Simulation summary

[r2SCAN meta-GGA] Pb5SSe3Te [Cm, no. 8], (010) face, film 4.3 angstroms in thickness: E_vac − E_CBM = 3.12 eV
[rev-vdW-DF2] TlAsS2 [P-1, no. 2], 2D slab, thickness 1 layer: m_e* = 0.74 m_e
[r2SCAN meta-GGA] YVO3 [Pnma], P substituting for O (5-fold site), 1 in 24: lattice parameter a = 5.698 Å, b = 7.624 Å, c-axis lattice parameter = 5.317 Å, mean dopant–neighbour distance over the 2 closest atoms = 2.176 Å, volume change per atom = 2.888 %
[r2SCAN meta-GGA] MgLaCuGa [F-43m, no. 216], Ag incorporated on the Mg sublattice (Ag_Mg), on 1 of 8 sublattice sites: lattice parameter a = 6.979 Å, mean dopant–neighbour distance over the 8 closest atoms = 2.993 Å, volume change per atom = -0.740 %